[r²SCAN+rVV10] hexagonal GaS(0001) grown on hexagonal Sc₂O₂S(0001): work of separation per unit area = 0.426 J m-2, shortest nearest-neighbor distance across the interface = 3.09 angstrom, interfacial dipole = -0.706 eV
[r²SCAN+rVV10] B1 LiF(100) grown on cubic KZnF₃(100): work of separation per unit area = 1.09 J m-2, shortest nearest-neighbor distance across the interface = 2.05 angstrom, interfacial dipole = -0.310 eV
[r²SCAN+rVV10] bct In(101) grown on bixbyite Lu₂O₃(110), lattice match 2 (remark: this method failed a lab check: work of separation): work of separation per unit area = 0.892 J m-2
[r²SCAN+rVV10] Fm-3m NaCl(100) on Immm Rb2PtS2(011), fit 3: work of separation per unit area = 0.262 J m-2, shortest nearest-neighbor distance across the interface = 3.04 angstrom, interfacial dipole = 0.487 eV